Computed values

formula & symmetry & case & method & remark & result \\
\hline
AuCu3-type Tl₃Tb & - & Y_Tb, x_Y = 25% & GGA-PBEsol & not the ground state & density of states N(E) averaged over approximately E_F ± 0.4 eV 1.486 states/eV per atom; spin polarisation of the electronic states near the Fermi level -67.87 %; net spin magnetization integrated over the cell 17.54 Bohr magnetons; highest spin magnetic moment among all atomic sites 5.820 Bohr magnetons \\
Pd₆Ba₂BSb & C2/m & neutral Bᵢ, supercell of 30 atoms & HSE06 hybrid DFT & doubtful: the average over energy may be far from the value at the Fermi level itself, and can even change the other way & density of states N(E) averaged over approximately E_F ± 0.4 eV 0.366 states/eV per atom \\
CuPd₄ & I4/mmm & Zn_Cu, sublattice concentration 1/5 & GGA-PBEsol & - & density of states N(E) averaged over approximately E_F ± 0.4 eV 1.392 states/eV per atom \\
Pd₂Ta & Immm & - & DFT-LDA & - & density of states N(E) averaged over approximately E_F ± 0.4 eV 0.591 states/eV per atom \\